Simulation summary

With PBEsol, we obtain for a Cl atom occupying a Br lattice site in Br$_{3}$FrMn (P6$_{3}$/mmc) (1 of 18 replaced) (remark: not the ground state) a net spin moment of the cell of 30 μB and a largest spin moment on one atom of 4.458 μB. Calculations on a neutral Se-on-Te antisite (site 2 of 3) in ordered PbSe$_{0.25}$Te$_{0.75}$ (Pm) (supercell size: 32 atoms, reference: pure elements) with r²SCAN yield a formation energy of -0.27 eV. With PBEsol, we obtain for AgCuMg (P4/nmm) a formation energy of -0.09 eV/atom. With HSE12s, we obtain for Cu2CdSnS3Se (Cm) a calculated gap between filled and empty levels of 1.337 eV. Calculations on a sheet of NbMoS3Se (Pm) (4 layers) with HSE03 (remark: doubtful) yield a work function of 6.06 eV. With PBEsol, we obtain for the (10-10) face of CdEuSn (P6$_{3}$mc) (thickness t = 16.9 Å) a surface energy of 1.11 J/m2. Calculations on ordered Hf$_{2}$Ge$_{0.5}$Si$_{0.5}$ (I422) with PBEsol yield a bulk modulus of 148 GPa. With PBEsol, we obtain for Pb substituting for Rh in Ca2Rh (Fm-3m) (1 in 16) a density of states within about 0.4 eV of the Fermi level of 0.546 states/eV per atom. With BEEF-vdW, we obtain for the (010) surface of Sn5GeSe6 (C2/m) (18.7 Å film) a work function of 4.37 eV. Calculations on Y substituting for Ca in RbCaH3 (Pm-3m) (25% Y) with N12-SX yield a calculated widest gap near the Fermi level of 3.811 eV and a calculated gap between filled and empty levels of 0.000 eV. With PBEsol, we obtain for InZnZr$_{2}$ (I4/mmm) a lowest optical phonon at the zone centre (negative if imaginary) of 132.2 cm⁻¹. With r²SCAN, we obtain for aluminium telluride (Al$_{2}$Te$_{3}$) (R-3) a density of 5.270 g/cm³, a mean distance to the nearest neighbour of 2.798 Å, a lattice constant a of 6.961 Å, a lattice constant c of 19.68 Å and a mean distance from Al to its 6 nearest neighbours of 2.806 Å. In experiments on Al2Te3 (phase not stated), the density is 4.54 g/cm³. Calculations on CsFeH$_{4}$Rb (I-4m2) with HSE12s yield a calculated band gap of 0.00 eV. Calculations on P substituting for Se in Cd2SSe (P-4m2) (1 in 8) with r²SCAN yield a lattice constant a of 4.205 Å, a lattice constant c of 12.14 Å, a mean distance from the doped site to its 4 nearest neighbours of 2.519 Å and a change in volume per atom of -0.821 %. Calculations on HfFeGe (P4/nmm) with optB88-vdW (remark: doubtful: the average over energy may be far from the value at the Fermi level itself, and can even change the other way) yield a density of states within about 0.4 eV of the Fermi level of 0.676 states/eV per atom. With BLYP, we obtain for the neutral As self-interstitial in As$_{5}$Ca$_{8}$Se (I-4) (periodic cell with 28 atoms) a density of states within about 0.4 eV of the Fermi level of 0.248 states/eV per atom. Calculations on the (100) face of F$_{6}$HgPb$_{2}$ (Immm) (thickness t = 8.2 Å) with PBEsol yield a surface energy of 0.24 J/m2. With PBEsol, we obtain for a thin film exposing the (110) face of CoFeZn (around 10 angstroms thick, outermost cobalt swapped out for nickel) a mean distance to the nearest neighbour of 2.361 Å, a height between the outermost atoms of 8.425 Å and a distance from a replaced site to the nearest atom of the rest of the film of 2.335 Å. Calculations on the (010) face of AlCa$_{2}$NbO$_{6}$ (P2$_{1}$/c) (thickness t = 8.1 Å) with HSE06 yield a calculated band gap of 4.31 eV. With PBEsol, we obtain for a Se atom occupying a S lattice site (4-fold site) in S$_{4}$Sc$_{3}$ (P-1) (1 of 16 replaced) a density of states within about 0.4 eV of the Fermi level of 0.287 states/eV per atom. Calculations on the (10-10) face of CoPdSb$_{2}$ (P-3m1) (thickness t = 10.3 Å) with HISS (remark: doubtful: it includes the strain energy of another functional's geometry) yield a surface energy of 0.93 J/m2. With LDA, we obtain for AlInGe2O7 (Imma) (remark: doubtful: it includes the strain energy of another functional's geometry) an energy of mixing from In2Ge2O7 and Al2Ge2O7 in the Fd-3m structure of -3.623 meV/atom. Calculations on a neutral Fe-on-Ni antisite in FeNi$_{2}$Pt (I4/mmm) (periodic cell with 32 atoms) with r²SCAN yield a mean outward shift of the defect site's first shell of neighbours of 0.015 Å and a largest shift of a host atom of 0.058 Å. Calculations on Mo$_{2}$Nb$_{3}$W$_{3}$ (Immm) with r²SCAN yield a density of states within about 0.4 eV of the Fermi level of 0.500 states/eV per atom. Calculations on ordered In$_{0.5}$Al$_{0.5}$Se (P-1) with r²SCAN yield a volume of 28.1 Å³/atom. With PBEsol, we obtain for a Hf atom occupying a La lattice site in Bi$_{4}$La$_{3}$Pt$_{3}$ (I-43d) (with 8.33% hafnium) a density of states within about 0.4 eV of the Fermi level of 0.726 states/eV per atom. Calculations on In$_{4}$NiPd$_{3}$Sr$_{4}$ (Pm) with r²SCAN yield a formation energy of -0.61 eV/atom. With HISS, we obtain for a Bi atom occupying a Sb lattice site in zinc tin antimonide (ZnSnSb$_{2}$) (I-42d) (1 of 16 replaced) a calculated widest gap near the Fermi level of 0.793 eV and a calculated gap between filled and empty levels of 0.793 eV. In the lab, undoped ZnSnSb2 (chalcopyrite, I-42d) shows a band gap of 0.4 eV (298 K). With rMS-RPBEl, we obtain for HfKO$_{3}$ (C2/c) a mean electron effective mass of 3.01 m_e. With rVV10, we obtain for an As atom occupying a S lattice site (site 3 of 3) in MoS$_{3}$Se$_{7}$Ta$_{4}$ (Cm) (1 of 9 replaced) a density of states within about 0.4 eV of the Fermi level of 0.572 states/eV per atom. Calculations on a Se atom occupying a Ga lattice site in wurtzite gallium(III) phosphide (P6$_{3}$mc) (with 4.17% selenium) with revPBE0 yield a net spin moment of the cell of 1 μB and a largest spin moment on one atom of 0.224 μB. Calculations on Sn substituting for Se (site 2 of 3) in Cu2CdSiSe4 (Pmn21) (1 in 16) with LDA (remark: doubtful: it includes the strain energy of another functional's geometry) yield a substitution energy of 2.24 eV.